Calculated properties

Within HSE12, hafnium replacing titanium (Hf_Ti) in tetragonal CuMoTi (P4/nmm, #129) (1 in 8) is found to have a density of states within about 0.4 eV of the Fermi level of 0.356 states/eV per atom. a (11-20)-oriented hexagonal AuCr4GeC2 surface (P-6m2, #187) (4.3 Å film) was studied in r2SCAN meta-GGA, where its density of states within about 0.2 eV of the Fermi level equals 0.546 states/eV per atom, its spin polarisation near the Fermi level equals 7.20 % and its largest spin moment on one atom equals 2.550 μB.